Computed values

| crystal | symmetry | system | method | remark | result |
|---|---|---|---|---|---|
| As3Ba4BiO10 | P1 | on the lattice of Ba4BiSb3O10 | r²SCAN | - | lowest q = 0 optical phonon frequency ν_opt (minus sign if imaginary) 39.59 cm^-1; average ε∞ 3.988; directionally averaged long-wavelength refractive index 1.997 |
| Pd5In2Cu | I4/mmm | - | GGA-PBEsol | without LO-TO splitting | ω_max(Γ) 222 cm^-1 |
| Mg3Rh4V | P4/mmm | - | GGA-PBEsol | - | second-order elastic constant C33 218.2 GPa; second-order elastic constant C44 78.79 GPa; Voigt-Reuss-Hill Poisson ratio ν_VRH 0.291; isotropic aggregate VP 5.716 km s⁻¹; polycrystalline transverse sound velocity 3.104 km s⁻¹; θD^el 426.6 K |
| Pd3Rb2Se4 | Fmmm | on the lattice of Cs2Pd3Se4 | HSE | without LO-TO splitting | ω_max(Γ) 248 cm^-1 |
| Cd2HgSTe2 | Cm | - | PET-OMAD-S (machine-learned potential) | - | volume 30.9 Å^3/atom |
| Ta3Tl | P4/mmm | at 3 GPa | vdW-DF3-opt1 | - | volume 18.4 Å^3/atom |
| PbSnSeS | C2/m | - | HSE | - | E_f -0.47 eV atom⁻¹ |
| CoV | Cmmm | - | GGA-PBEsol | - | total magnetic moment per atom 0.13 Bohr magnetons per atom |